Simulation summary

- amorphous InGaZnO<sub>4</sub> with a low mass density of 5.24 g cm⁻³, Zn atom (bonded to 4 O; 3.50 Å from the defect) at interstitial H (charge +1; as a hydroxyl; nearest metals Zn at 2.5 Å, Zn at 2.6 Å, Zn at 2.6 Å, In at 2.7 Å and In at 3.2 Å): HSE06 on r2SCAN geometries (remark: such values missed their lab check; a learned potential made the glass; includes a lasting rearrangement of the glass) QCC C_Q for Zn-67 20.5 MHz